non-crystalline In–Ga–Zn oxide with [In]:[Ga]:[Zn] = 4:1:1, O atom (bonded to 3 In and 1 Zn; 3.33 Å from the defect) at an O vacancy with one H 3.5 Å away (charge -1; as H on metal; the missing O was bonded to 2 In and 1 Ga; the metals nearest to the vacant site are In at 1.7 Å, In at 1.8 Å, In at 2.1 Å, In at 3.0 Å and In at 3.6 Å) by LAK on r²SCAN geometries (remark: such values missed their lab check; a learned potential made the glass; it may ionize in a larger cell; metals trap two of the electrons, and in HSE06 such forms are almost never as stable as charge +1) → ¹⁷O C_Q 2.75 MHz
polar orthorhombic (Pca21) ZrO2 with Sc on 3.12% of the cation sites and Cl on 1.56% of the anion sites, stress-free, one quasi-random Zr31ScO63Cl cell, uniform polarization reversal through the tetragonal structure by r²SCAN+rVV10 (remark: this method missed its lab check; real films switch at far lower fields) → intrinsic coercive field for forward switching, from the steepest slope of the energy path 10.0 MV/cm, intrinsic coercive field from the maximum slope of the switching path, backward 11.0 MV/cm
Si, substitutional Pt impurity complexed with interstitial Li, N↑ − N↓ equivalent to 1 μB at q = 0 and 2 μB at q = -1 by DD-r²SCAN (remark: the spin is unsure; such values missed their lab check) → relaxation energy in charge state 0, from the equilibrium geometry of charge state -1 0.09 eV, Huang–Rhys factor on the q = 0 potential energy surface, starting from the q = -1 structure 4.6, effective phonon energy ħΩ in charge state 0, along the 0/-1 configuration coordinate 21 meV, relaxation energy in charge state -1, from the equilibrium geometry of charge state 0 0.10 eV, Huang–Rhys factor on the q = -1 potential energy surface, starting from the q = 0 structure 5.3, effective phonon energy ħΩ in charge state -1, along the 0/-1 configuration coordinate 19 meV
Mo(110) bearing 0.5 ML O at threefold hollow sites in a (2×1) arrangement, band of the antisymmetric N-H stretch of weakly hydrogen-bonded NH2 bonded to two Mo (one mode per cell) at the reacting site after the step NH3 → NH2* + H* (NH3 dissociates at a bond to H), 1.1 nm² surface cell by r²SCAN+rVV10 (remark: not checked against measurements; the product may have lower forms) → IR intensity per cell from the dynamic dipole normal to the surface 0.5 km/mol
I transfer to the surface (NbI5* → NbI4* + I*) on the Si-terminated NbSi2(10-12) slab with a preadsorbed Cl layer of 7.8 atoms nm⁻², supercell area of 1.53 nm² by r²SCAN+rVV10//rev-vdW-DF2 (remark: the same calculation in rev-vdW-DF2 missed its lab check on clean surfaces' barriers; the layer has a lower arrangement that the search missed; the surface itself rearranges; counts from the reactant's rearranged layer; the top may be too high, as its layer is in a higher form than the reactant's; any barrier to entering the layer is left out; no saddle, as the path falls straight to the products; the top lies below the separated reactants or products) → peak energy of the proposed reaction pathway with respect to the gaseous reactant -0.72 eV
Ga-Zn-O in the amorphous phase (Ga:Zn at. ratio 1:5), O atom (bonded to 1 Ga and 3 Zn at 1.85 to 2.14 Å), pristine, quenched model 6 by r²SCAN with semicore states (remark: such values missed their lab check; a learned potential made the glass) → ¹⁷O C_Q -3.41 MHz
Ge, substitutional P impurity complexed with a substitutional Si impurity, at the measured lattice, charge +1, C3v symmetry, local vibrational mode: the highest of 3, shared by the defect's Si and P by r2SCAN → mode kinetic energy fraction on the defect Si 0.51, mode kinetic energy fraction on the defect P 0.45, displacement angle θ relative to ⟨111⟩ (defect Si) 1 degrees
reaction Ru(EtCp)(dmpd)* → Ru(EtCp)* + dmpd* on Ru(10-15) precovered with 5.9 NH per nm², 1.69 nm² cell, dmpd: 2,4-dimethylpentadienyl by harmonic transition-state theory on rev-vdW-DF2 (remark: this method missed its lab check on clean surfaces' barriers; the layer rearranges into a higher form than its reference, and a lower one may exist; the search may have missed a lower arrangement of the layer; may be too fast, as any rise to the separated fragments isn't counted) → log10 of the forward rate constant in s⁻¹ at 200 °C 4.7, log10 of the forward rate constant in s⁻¹ at 300 °C 6.1, log10 of the forward rate constant in s⁻¹ at 400 °C 7.2, log10 of the reactive sticking coefficient at 300 °C, neglecting site blocking by the layer 0.0
vacancy on the Ga site near the interface of Al2O3 and As-terminated In0.5Ga0.5As (001), 5.4 Å into In0.5Ga0.5As from interface 2, lower As-terminated (001) In0.5Ga0.5As against Al2O3, site bonded to 4 As by TASK (remark: one site in one model; a metastable level in HSE06; the same calculation in HSE06 missed its lab check) → trap energy E_T − E_V for the -2/-3 transition, with respect to the In0.5Ga0.5As valence band 0.58 eV
GaAs (F-43m), substitutional C on the As site at the Ga core of the vacancy Frank partial, (111) stacking fault bounded by a 1/3⟨111⟩ partial running along ⟨110⟩, minimum-energy core found, linear defect density 1 per 16.0 Å by HSE06 on r²SCAN geometries (remark: the same calculation in r2SCAN missed its lab check in Si; includes the potential of a charged line, which depends on the cell) → binding energy to the dislocation (positive = attractive) at a Fermi level 0.1 eV above the VBM 1.12 eV, binding energy to the dislocation (positive = attractive) at a Fermi level 1.22 eV above the VBM 0.39 eV
antipolar orthorhombic (Pbca) Hf0.5Zr0.5O2 co-doped with 12.5 cat.% La and 6.25 cat.% Mo, fully relaxed Hf13Zr13La4Mo2O64 supercell, one special quasi-random structure by r2SCAN (remark: not checked against measurements) → energy referenced to the polar Pca21 structure 11.1 meV per formula unit
[Ru(C5H7O2)(OH)(H2O)3] in water, octahedral, singlet, ligand bound by 2 carbonyl O; ligand, in any protonation state: acetylacetonate by ωB97M-V/SMD//B3LYP-D4 with no outer waters → highest occupied molecular orbital (HOMO) energy -7.088 eV, energy of the lowest unoccupied molecular orbital (which may be diffuse) 0.650 eV, continuum solvation energy -133.5 kJ mol⁻¹, total dipole moment 6.96 D
SiO2 on pseudomorphic Si0.75Ge0.25(001) with the in-plane lattice constant of Si, Si dangling bond (backed by two Si and one Ge, a model of the Pb1 centre) near the interface, 1.0 Å into the Si0.75Ge0.25 from interface 1, total charge -1, reaction: Si-H → H in one of that atom's back bonds by HISS + transition-state theory with a kT/h prefactor (remark: one path at one site in one model; a carrier stays in the bands, so the reacting atoms have another charge; the same calculation in HSE06 missed its lab check) → log10(k_f/s⁻¹) with zero-point energy correction at 125 °C -13.8, log10(k_f/s⁻¹) with zero-point energy correction at 400 °C -2.7
InAlP2 (P-4m2) containing 1.4×10²¹ Si atoms/cm³ in place of 12.5% of the In atoms, periodically doped ordered alloy, neutral impurities, r2SCAN cell parameters from before doping, excluding SOC by HSE06 on r²SCAN geometries (remark: not checked against measurements) → band velocity at the Fermi surface normalized to the undoped band's (corrected for the dopant array's band folding) 1.01, unfolded spectral weight at the Fermi level 84 %, projection of the band onto Si atoms at the Fermi surface 8.4 %, wavefunction weight of the undoped band on the replaced atom at k_F 5.5 %
aqueous-phase Ge–H bond breaking induced by NH2O⁻ in the Ge(SiH3)3–H cluster representing SiGe, 3 additional explicit water molecules, 1 M etchant, associative mechanism by LC-ωPBE-D3(BJ)/SMD//B3LYP-D4 (remark: this method missed its lab check; the change with temperature is unreliable; ωB97M-V's barriers for Ge and SiGe are far above those from measured etch rates) → log10 of the reaction rate per bond in 1/s from the Eyring equation at 80 °C with 1 M etchant -8.1
isolated Ir_ad on Pt(111) (biaxial tension, ε = 1.5%) by RPBE (remark: the same calculation in r2SCAN+rVV10 missed its lab check on metal adatoms; the program warned about an electronic state; functionals disagree on its spin) → adsorption energy referenced to the isolated gas-phase atom (negative if bound) -4.624 eV